When LiLaSbH in P4/nmm is calculated with r²SCAN shifted to the HSE06 gap, the static refractive index n(0) is 3.70, the ε_∞ is 13.7, the index of refraction n for 589 nm light is 4.28, the long-wavelength Δn is 0.150, the Δn at 589 nm is 0.657 and the direct-transition absorption onset at α = 1 × 10⁴ cm⁻¹ is 1.12 eV.
When triclinic CsTiSn2Cl8 in P-1 is calculated with r²SCAN+U+rVV10 shifted to the HSE06 gap, the static refractive index n(0) is 1.92, the ε_∞ is 3.70, the index of refraction n for 589 nm light is 1.99, the long-wavelength Δn is 0.113, the Δn at 589 nm is 0.134 and the Abbe coefficient is 18.
We ran r²SCAN shifted to the HSE06 gap on YAgHfS4 in Imma and found that its static refractive index n(0) is 2.59, its ε_∞ is 6.69, its index of refraction n for 589 nm light is 2.88, its long-wavelength Δn is 0.043, its Δn at 589 nm is 0.017 and its direct-transition absorption onset at α = 1 × 10⁴ cm⁻¹ is 1.97 eV.
We ran r²SCAN+rVV10 shifted to the HSE06 gap on monoclinic ordered Cs0.25Rb0.25K0.5I in P2/m and found that its static refractive index n(0) is 1.71, its ε_∞ is 2.94, its index of refraction n for 589 nm light is 1.75, its long-wavelength Δn is 0.003, its Δn at 589 nm is 0.004 and its Abbe coefficient is 27.
We ran r²SCAN+rVV10 shifted to the HSE06 gap on triclinic GaI2Cl in P-1 and found that its static refractive index n(0) is 1.98, its ε_∞ is 3.94, its index of refraction n for 589 nm light is 2.06, its long-wavelength Δn is 0.187, its Δn at 589 nm is 0.230 and its Abbe coefficient is 17.
In the lab, Bi2Te3 (R-3m) shows a refractive index of 9 (at 15000 nm) and an electronic permittivity of 50 (along c). We ran r²SCAN shifted to the HSE06 gap with spin–orbit coupling on rhombohedral bismuth telluride (Bi2Te3) in R-3c and found that its static refractive index n(0) is 5.39, its ε_∞ is 29.1, its index of refraction n for 589 nm light is 3.59, its long-wavelength Δn is 0.096, its Δn at 589 nm is 0.297 and its direct-transition absorption onset at α = 1 × 10⁴ cm⁻¹ is 0.54 eV.
We ran r²SCAN+rVV10 shifted to the HSE06 gap on triclinic Cu2C4N2H3SCl in P-1 and found that its static refractive index n(0) is 2.23, its ε_∞ is 4.98, its index of refraction n for 589 nm light is 2.53, its long-wavelength Δn is 0.494, its Δn at 589 nm is 0.781 and its direct-transition absorption onset at α = 1 × 10⁴ cm⁻¹ is 2.26 eV.
We ran r²SCAN+rVV10 shifted to the HSE06 gap on monoclinic TlCuAsCl6 in C2 and found that its static refractive index n(0) is 2.10, its ε_∞ is 4.43, its index of refraction n for 589 nm light is 2.66, its long-wavelength Δn is 0.142, its Δn at 589 nm is 0.862 and its direct-transition absorption onset at α = 1 × 10⁴ cm⁻¹ is 2.08 eV.
We ran r²SCAN shifted to the HSE06 gap on cubic Dy2Tc2O7 in Fd-3m (remark: 4f levels left out) and found that its static refractive index n(0) is 2.28, its ε_∞ is 5.20, its index of refraction n for 589 nm light is 2.38, its Abbe coefficient is 14, its direct-transition absorption onset at α = 1 × 10⁴ cm⁻¹ is 3.04 eV and its computed E_onset − E_g is 0.17 eV.
When trigonal NiMn(OH)2Cl2 in P3m1 is calculated with r²SCAN+U+rVV10 shifted to the HSE06 gap, the static refractive index n(0) is 1.83, the ε_∞ is 3.35, the index of refraction n for 589 nm light is 1.86, the long-wavelength Δn is 0.011, the Δn at 589 nm is 0.014 and the Abbe coefficient is 40.
When tetragonal Cs2PtBr4 in P4/mmm is calculated with r²SCAN shifted to the HSE06 gap with spin–orbit coupling, the static refractive index n(0) is 1.77, the ε_∞ is 3.12, the index of refraction n for 589 nm light is 1.81, the long-wavelength Δn is 0.165, the Δn at 589 nm is 0.190 and the direct-transition absorption onset at α = 1 × 10⁴ cm⁻¹ is 4.32 eV.
When 6-manganese tetraphosphide is calculated with r²SCAN shifted to the HSE06 gap, the static refractive index n(0) is 3.69, the ε_∞ is 13.6, the index of refraction n for 589 nm light is 4.30, the long-wavelength Δn is 0.107, the Δn at 589 nm is 0.366 and the direct-transition absorption onset at α = 1 × 10⁴ cm⁻¹ is 1.92 eV.
When trigonal DyCrTeO6 in P-31c is calculated with r²SCAN+U shifted to the HSE06 gap, the static refractive index n(0) is 1.94, the ε_∞ is 3.76, the index of refraction n for 589 nm light is 1.97, the long-wavelength Δn is 0.083, the Δn at 589 nm is 0.092 and the Abbe coefficient is 40.
When Rb2PbCl6 in Fm-3m is calculated with r²SCAN+rVV10 shifted to the HSE06 gap, the static refractive index n(0) is 1.84, the ε_∞ is 3.40, the index of refraction n for 589 nm light is 1.93, the direct-transition absorption onset at α = 1 × 10⁴ cm⁻¹ is 2.71 eV, the computed E_onset − E_g is 0.42 eV and the direct-transition absorption onset at α = 10 × 10⁴ cm⁻¹ is 3.34 eV.
We ran r²SCAN+U shifted to the HSE06 gap on cubic Tl2CdNiF6 in Fm-3m and found that its static refractive index n(0) is 1.80, its ε_∞ is 3.25, its index of refraction n for 589 nm light is 1.84, its Abbe coefficient is 33, its direct-transition absorption onset at α = 1 × 10⁴ cm⁻¹ is 4.94 eV and its computed E_onset − E_g is 0.26 eV.
We ran r²SCAN shifted to the HSE06 gap on Sc2Si9B36C in Cm and found that its static refractive index n(0) is 3.19, its ε_∞ is 10.2, its index of refraction n for 589 nm light is 3.81, its long-wavelength Δn is 0.120, its Δn at 589 nm is 0.382 and its direct-transition absorption onset at α = 1 × 10⁴ cm⁻¹ is 1.67 eV.
We ran r²SCAN shifted to the HSE06 gap on Cs3Rb2ReO6 in C2/m and found that its static refractive index n(0) is 1.97, its ε_∞ is 3.89, its index of refraction n for 589 nm light is 2.05, its long-wavelength Δn is 0.050, its Δn at 589 nm is 0.063 and its Abbe coefficient is 16.
When triclinic CoV5O12 in P1 is calculated with r²SCAN+U shifted to the HSE06 gap, the static refractive index n(0) is 2.75, the ε_∞ is 7.54, the index of refraction n for 589 nm light is 1.65, the long-wavelength Δn is 0.495, the Δn at 589 nm is 0.406 and the direct-transition absorption onset at α = 1 × 10⁴ cm⁻¹ is 1.01 eV.
When C28H32N2O4S4 in P-1 is calculated with r²SCAN+rVV10 shifted to the HSE06 gap, the static refractive index n(0) is 1.77, the ε_∞ is 3.12, the index of refraction n for 589 nm light is 1.80, the long-wavelength Δn is 0.140, the Δn at 589 nm is 0.159 and the Abbe coefficient is 29.
When KYb(SO4)2 in P-1 is calculated with r²SCAN shifted to the HSE06 gap, the static refractive index n(0) is 1.61, the ε_∞ is 2.60, the index of refraction n for 589 nm light is 1.63, the long-wavelength Δn is 0.041, the Δn at 589 nm is 0.048 and the Abbe coefficient is 47.
We ran r²SCAN+rVV10 shifted to the HSE06 gap on hexagonal Rb2PuCl6 in P63mc and found that its static refractive index n(0) is 1.76, its ε_∞ is 3.09, its index of refraction n for 589 nm light is 1.80, its long-wavelength Δn is 0.037, its Δn at 589 nm is 0.046 and its Abbe coefficient is 20.
When Nd2TeS2 in P-3m1 is calculated with r²SCAN+rVV10 shifted to the HSE06 gap, the static refractive index n(0) is 2.63, the ε_∞ is 6.91, the index of refraction n for 589 nm light is 2.84, the long-wavelength Δn is 0.042, the Δn at 589 nm is 0.066 and the direct-transition absorption onset at α = 1 × 10⁴ cm⁻¹ is 2.89 eV.
We ran r²SCAN shifted to the HSE06 gap on monoclinic Na4ZnTeO6 in C2 and found that its static refractive index n(0) is 1.74, its ε_∞ is 3.04, its index of refraction n for 589 nm light is 1.77, its long-wavelength Δn is 0.034, its Δn at 589 nm is 0.037 and its Abbe coefficient is 40.
When Sr3Al2WO9 in P-3m1 is calculated with r²SCAN shifted to the HSE06 gap, the static refractive index n(0) is 2.04, the ε_∞ is 4.15, the index of refraction n for 589 nm light is 2.09, the long-wavelength Δn is 0.015, the Δn at 589 nm is 0.017 and the Abbe coefficient is 25.